DFT results

- Nb4Mo3Cr [P4/mmm], V substituting for Nb (8-fold site), 1 in 16: optB88-vdW (remark: doubtful: it includes the strain energy of another functional's geometry) energy of substitution 0.17 eV